DFT results

optB88-vdW predicts that a (0 1 0)-oriented antimony selenide surface in P2_1/m (t_film = 8.0 Å) has an electron affinity of 4.01 eV. Measurements on Sb2Se3 (Pnma) find an electron affinity of 4.15 eV.

DFT-LDA gives a (1 0 0)-oriented Cd2SnGeAs4 surface in I-42m (t_film = 5.9 Å) an electron affinity of 4.73 eV.

HSE06 hybrid DFT predicts that an ultrathin sheet of CoTeMoO6 in P2_12_12 (layer count 2) (remark: not the ground state) has an electron affinity of 4.60 eV.

HSEsol+SOC gives the (010) surface of LaBiO2Se in P21/m (4.1 Å film) an electron affinity of 2.24 eV.